Calculated properties

[rigid-ion Morse (force field)] monoclinic Mg2 Ni1 O4 Zn1 in Pm: volume = 11.9 Å³ per atom
[PET-MAD-S 1.6 (machine-learned potential)] orthorhombic As1 Ba2 P1 Pt4 in F222: volume = 27.2 Å³ per atom
[PET-OMat-S (machine-learned potential)] tetragonal Mg4 Zr5 in I4/mmm: volume = 22.5 Å³ per atom
[LAK] tetragonal Br1 Ca3 Cl2 P1 in P4/mmm: volume = 27.4 Å³ per atom
[r2SCAN+rVV10] monoclinic Mn1 Se4 Ti1 in C2/m: volume = 21.6 Å³ per atom
[PET-OMat-S (machine-learned potential)] Mn2CoSb in F-43m: volume = 13.3 Å³ per atom
[PET-OMAD-S (machine-learned potential)] orthorhombic Ge6 Nb2 W1 in C222: volume = 15.5 Å³ per atom
[PET-OMAD-S (machine-learned potential)] orthorhombic Al1 Au6 Pd1 in Fmmm: volume = 16.3 Å³ per atom